DFT results

InS6Sb3 (No. 11), 2D form, 2-layer stack / rVV10 (remark: doubtful: the cells may differ in a second way, such as a distortion that only some of them made, so their differences needn't come from the stated change) / avg. interlayer spacing 10.53 angstrom
IrPt, (001) film, about 8 Å thick, with Co for the outermost Ir / DFT (PBEsol) / density of states within about 0.2 eV of the Fermi energy 1.770 states/eV per atom / spin polarization near EF -30.49 % / largest local magnetic moment (spin contribution) 1.890 μ_B